Calculated properties

CsTl2NbTeSe3 (Cm) by DFT-LDA (remark: doubtful: it includes the strain energy of another functional's geometry) => CsTl2NbTe4–CsTl2NbSe4 mixing energy (I-42m endmembers as reference) -5.662 meV atom⁻¹